First-principles data

Calculations on a neutral Ti vacancy in TiPd2Zn3 (P4mm) (24-atom cell) with r2SCAN yield an electronic density of states near the Fermi level (within about 0.4 eV) of 0.488 states/eV per atom, a DOS spin polarization near EF of 9.28 %, a net magnetic moment of the simulation cell (spin only) of 1.52 Bohr magnetons and a maximum atom-resolved spin moment of 0.641 Bohr magnetons.
With HSE06, we obtain for CrV2MoN4 (P3m1) a calculated Eg of 0.0 eV.
Calculations on an iridium substitutional on magnesium (4-fold site) in orthorhombic magnesium orthosilicate (Cmc2_1) (1/12 substitution) with LDA (remark: doubtful: it includes the strain energy of another functional's geometry) yield a substitution energy of 7.7 eV.
With HSEsol, we obtain for the tetragonal Co8W(001) surface (I4/mmm) (7.0 Å thick film) a calculated Eg of 0.0 eV.
Calculations on the orthorhombic AlAsInP(100) surface (Pmn2_1) (4.1 Å thick film) with WC yield an ionization potential of 5.6 eV.
Calculations on triclinic AgAl2CuS3Te (P1) with r2SCAN yield a calculated Eg of 1.8 eV.
Calculations on a neutral Pt vacancy (next to 6 Hf, 2 Pt and 4 Si) in HfPtSi (P21/m) (36-atom cell, from the pure elements) with r2SCAN yield an E_f of 3.0 eV.
Calculations on a neutral silicon-site vacancy (site 4 of 6) in orthorhombic C7GeSi8 (Pmm2) (relative to the pure elements, supercell of 32 atoms) with PBEsol yield an E_f of 6.0 eV.